{"compound": "NaCaTlSi", "space_group": "F-43m, cubic", "method": "r²SCAN", "density [g/cm³]": 4.971, "mean distance to the nearest neighbour [Å]": 3.177, "lattice constant a [Å]": 7.337, "mean distance from the Si site to its 8 nearest neighbours [Å]": 3.177}
{"compound": "YNaPb2S4", "space_group": "P2/m", "method": "WC", "calculated smallest direct gap [eV]": 1.196}
{"compound": "Ag4BaAs2", "space_group": "R-3m, rhombohedral", "method": "r²SCAN", "volume [Å³/atom]": 22}
{"compound": "C14H6Br2O2", "space_group": "P-1, triclinic", "system": "at 8 GPa", "method": "GW (G0W0@PBEsol)", "calculated band gap [eV]": 2.1}
{"compound": "Tl2PbZn2S4", "space_group": "C2/m, monoclinic", "method": "SevenNet-l3i5 (machine-learned potential)", "bulk modulus [GPa]": 26}
{"compound": "YHfPt6", "space_group": "Cmmm, orthorhombic", "system": "P4/mmm order", "method": "r²SCAN", "volume [Å³/atom]": 17}
{"compound": "Er3GaO", "space_group": "Pm-3m, cubic", "method": "MACE-MPA-0 (machine-learned potential)", "shear modulus (Hill average) [GPa]": 47.83, "Young's modulus (Hill average) [GPa]": 121.4, "elastic constant C11 [GPa]": 156.1, "elastic constant C12 [GPa]": 53.67, "elastic constant C44 [GPa]": 45.70, "Poisson's ratio (Hill average)": 0.270}
{"compound": "NaLiZnS2", "space_group": "P3m1, trigonal", "system": "+0.75% biaxial strain in the (0001) plane", "method": "HSE06", "volume [Å³/atom]": 19}
{"compound": "C6H11NSe5", "space_group": "P1, triclinic", "system": "at 4 GPa", "method": "r2SCAN+D3(BJ)-ATM", "volume [Å³/atom]": 11}
{"compound": "CdAl2SnO6", "space_group": "P-3m1", "method": "MACE-MPA-0+D3(BJ) (machine-learned potential)", "elastic constant C44 [GPa]": 65.50, "Poisson's ratio (Hill average)": 0.315}
{"compound": "CoNi3", "space_group": "I4/mmm, tetragonal", "method": "MEAM (force field)", "volume [Å³/atom]": 11}
{"compound": "RbCaH3", "space_group": "Pm-3m", "system": "+2.4% biaxial strain in the (001) plane", "method": "HSE03", "calculated band gap [eV]": 4.2}